Simulation summary

r2SCAN+rVV10 gives a freestanding (001)-oriented HfO2 thin film 2 cation layers thick, cut from the ferroelectric orthorhombic Pca2_1 phase (polar direction [001], H2O taken up on top and bottom (2 each per 26 Å² cell), faces identified by the polarization of the freshly cut slab) (remark: this method missed its lab check; the film left that phase as it relaxed, and what it became depends on the search; rough, as the bare film leaves this phase) an E_ads per H2O on the clean slab (negative if exothermic) of -1.549 eV.
LDA on r2SCAN+rVV10 geometries predicts that a free-standing (011) film of 4 cation layers cut from polar orthorhombic (Pca21) ZrO2 (polar axis c, with 3 H2O taken up on each face and 1 × (H⁺ taken off on the positive face and H⁺ added on the negative face) per 38 Å² cell) (remark: not checked against measurements; rough, as the bare film leaves this phase) has a H2O adsorption energy per cell relative to the bare film (negative = favorable) of -8.530 eV.